First-principles data

With DFT-PBEsol, we obtain for TaNbO$_{5}$ (space group #26) an a of 3.548 Å, a length of lattice vector b of 12.01 Å and a lattice parameter c of 5.648 Å.